Computed values

We ran r2SCAN+rVV10 shifted to the HSE06 gap on C2H12Cl4N6Zn (space group P-1) and found that its index of refraction at 589 nm along a principal axis tilted 25° from a is 1.63, its refractive index (589 nm, 22° from c) is 1.66 and its refractive index at 589 nm for light polarized at 11° to b is 1.71.

When CaPbCr2O8 (space group P-3m1) is calculated with r2SCAN shifted to the HSE06 gap, the ordinary-ray index of refraction at a wavelength of 589 nm is 2.14 and the refractive index at 589 nm for light polarized along c is 2.08.

We ran r2SCAN shifted to the HSE06 gap on Sr2ThH8 (space group Immm) and found that its n_a(589 nm) is 2.47, its refractive index along the b axis at 589 nm is 2.34 and its refractive index at 589 nm for light polarized along c is 2.30.

When Sm3Si2O6Cl5 (space group C2/m) is calculated with r2SCAN shifted to the HSE06 gap, the index of refraction at 589 nm along a principal axis tilted 11° from a is 1.73, the refractive index (589 nm, 24° from c) is 1.74 and the refractive index along the b axis at 589 nm is 1.79.